DFT results

With LAK on r2SCAN geometries, we obtain for an H atom (neighbours Zn at 1.64 Å (which has 3 O); nearest O at 2.26 and 2.38 Å; H at 2.12 Å) with the most spin in its sphere at an O vacancy holding two H (charge +1; as two H on metals; the missing O was bonded to 2 Ga and 2 Zn; nearest metals Ga at 2.0 Å, Zn at 2.0 Å, Zn at 2.3 Å, Ga at 2.4 Å and Ga at 3.3 Å) in a-GaZnO (Ga:Zn = 5:1) (remark: a learned potential made the glass; this form is never the stable one in HSE06) a s-orbital spin population in the atom's PAW sphere of 0.208 electrons.
With r2SCAN, we obtain for an O atom (bonded to 3 In and 1 Ga; 3.16 Å from the defect) at an O vacancy (charge +2; the missing O was bonded to 1 In, 1 Ga and 1 Zn; nearest metals Zn at 1.7 Å, In at 2.1 Å, Ga at 2.9 Å, Zn at 3.2 Å and Zn at 3.5 Å) in amorphous InGaZnO4 quenched at 270 K/ps (remark: such values missed their lab check; a learned potential made the glass; includes a lasting rearrangement of the glass) a ¹⁷O quadrupole coupling constant (C_Q) of 2.48 MHz and an asymmetry parameter η of the electric field gradient tensor of 0.83.